Computed values

crystal & symmetry & functional & result \\
\hline
Hf3TaBe4Ge4 & P-6m2 & r2SCAN & volumetric mass density 10.09 g/cc; E$_{coh}$ per atom 5.26 eV/atom; DOS at the Fermi level 0.219 per eV per atom \\
cubic K$_{2}$Sn$_{2}$O$_{3}$ & - & r2SCAN+rVV10 & B$_{0}$ 30 GPa \\